Calculations on the (11-20) surface of Rb2K2CdP2 (R-3m) (14.5 Å film) with r2SCAN+D3(BJ) yield a CBM depth below vacuum of 1.98 eV. Calculations on the (010) surface of Mg2HgS3 (Fdd2) (6.1 Å film) with HSE06 yield a CBM depth below vacuum of 3.40 eV. With r2SCAN, we obtain for a (010)-oriented Sn$_{2}$GeSi surface (No. 40) (hydrogen-terminated film, 12.1 Å thick) a CBM depth below vacuum of 4.10 eV. Calculations on a (110)-oriented half-Heusler HfRhAs surface (t$_{film}$ = 12.7 Å) with r2SCAN yield a CBM depth below vacuum of 3.86 eV. Calculations on the (010) surface of CdHg4SSe4 (Imm2) (6.5 Å film) with HSE12s yield a CBM depth below vacuum of 4.44 eV. Calculations on a (100)-oriented Cd$_{2}$OSe surface (No. 36) (t$_{film}$ = 3.7 Å) with LDA yield a CBM depth below vacuum of 4.16 eV. With r2SCAN, we obtain for the (11-20) surface of CdS (R3m) (8.2 Å film) a CBM depth below vacuum of 4.12 eV. In experiments on CdS (P63mc), the electron affinity is 4.5 eV (n-type). With r2SCAN, we obtain for a (100)-oriented Ag$_{2}$TeI$_{4}$ surface (No. 87) (t$_{film}$ = 8.0 Å) a CBM depth below vacuum of 4.72 eV. Calculations on a (10$\bar{1}$0)-oriented Al$_{2}$O$_{3}$ surface (No. 194) (t$_{film}$ = 10.5 Å) with EV93 yield a CBM depth below vacuum of 2.83 eV. In the lab, Al2O3 (phase not stated) shows an electron affinity of 1.35 eV. Calculations on a nanosheet of GeI$_{2}$ (No. 166) (1L) with LDA yield a CBM depth below vacuum of 4.04 eV. Calculations on a (001)-oriented YScN$_{2}$ surface (No. 141) (t$_{film}$ = 11.6 Å) with MS2 yield a CBM depth below vacuum of 2.95 eV. Calculations on a (10$\bar{1}$1)-oriented Ba$_{2}$SeH$_{2}$ surface (No. 164) (t$_{film}$ = 13.9 Å) with LDA yield a CBM depth below vacuum of 1.24 eV.